[r2SCAN+rVV10] K4OSe (P21/c): atomic volume = 29.3 Å^3/atom
[r²SCAN] Dy2Ni2Al (Immm): shear modulus μ = 38.5 GPa, modulus of elasticity in tension = 102 GPa, Poisson's ratio ν = 0.33, calculated density = 8.48 g cm⁻³, inverse volume compressibility = 97.9 GPa, elastic anisotropy index Aᵁ = 0.58